## [Te(HPO<sub>4</sub>)(OH)<sub>5</sub>]- (solvent: water), octahedral, singlet, ligand bound by 1 phosphoryl O, protonated at phosphoryl O; ligand, in any protonation state: phosphate
B3LYP-D4/C-PCM with 12 explicit outer waters results
mean length of the Te–O bonds to the ligand's phosphoryl donors: 2.011 Å
Te–O(H) bond length (avg.): 1.961 Å
number of H-bonds donated by the solute to the outer waters: 3
number of solute–outer water hydrogen bonds with the solute as acceptor: 8